GeAs (I4mm)
functional: r2SCAN
ρ: 6.01 g/cc
decomposition energy (negative if stable): 149 meV atom⁻¹
cohesive energy Ec: 3.29 eV per atom
total DOS at the Fermi energy: 0.24 per eV per atom
lab value: density = 6.1 g/cm³ (tetragonal high-pressure phase (distorted NaCl), quenched, X-ray density)

W2ReB12 (Cmcm)
functional: r2SCAN
enthalpy of formation: -0.24 eV per atom

Tl3BiTe3 (R3c)
functional: r²SCAN+rVV10
cell volume per atom: 33.9 Å³ per atom

K5Ti3O6F5 (P21)
functional: a switching path (energies and Berry phases in r²SCAN+rVV10)
theoretical polarization switching field: 5.7 MV/cm

RhTeCl (C2/m)
functional: r²SCAN+D4
enthalpy of formation: -0.70 eV per atom

RbY3Zn4Te2 (R3m)
functional: r²SCAN, from the Fermi surface
average plasma frequency ωp: 2.18 eV

Ba2Mg2WSb2O12 (C2/m)
functional: r2SCAN
calculated Eg: 3.26 eV

ThW2O8 (I4/m)
functional: HSE06
calculated Eg (direct): 5.62 eV

In2Te3Se2 (C2/m)
functional: HSE06
calculated Eg: 1.06 eV

LuTe (P-6m2)
functional: r2SCAN
enthalpy of formation: -1.30 eV per atom

SrMgZn4P4 (P21/m)
functional: r2SCAN
enthalpy of formation: -0.64 eV per atom

MoSi2-type Ti2Pd
functional: r²SCAN, from the optical spectrum
Drude plasma frequency: 4.59 eV

TiTaS4 (P2/m)
functional: r2SCAN
hyperbolic bandwidth: 0.46 eV
C*: 19
CIELAB lightness: 68
redness (a*): -3
colour coordinate b*: 18
plasma energy (minimum over polarisation directions): 1.00 eV

In2TeCl6 (Fm-3m), gap: HSE06, wavelength: 589, thickness: 500
functional: r²SCAN+rVV10 with independent particles and HSE06's gap, at 589 nm
real part of the complex refractive index at 589 nm: 2.42
birefringence Δn at 589 nm: 0.000

SbSI (P3m1), gap: own, wavelength: 589, thickness: 500
functional: r²SCAN+D4 with independent particles and r²SCAN+D4's gap
ε∞ (IPA): 11.30
lab value: SbSI (phase not stated): electronic permittivity = 10 (along c, 295 K)

NaLaZrO4 (Pnma)
functional: r2SCAN
ε(0): 22.1